{"compound": "Ca8Hf3GeO16", "space_group": "P21/m", "method": "HSEsol", "density [g/cm³]": 5.54}
{"compound": "Ta36SnSi17C18", "space_group": "P-6m2", "method": "r2SCAN", "bulk elastic modulus [GPa]": 233}